DFT results

- TiSnPtSe6 (space group P312): HSE06 hybrid DFT (remark: doubtful: it includes the strain energy of another functional's geometry) formation energy referenced to the P-31m phases of Sn2PtSe6 and Ti2PtSe6 60.05 meV/atom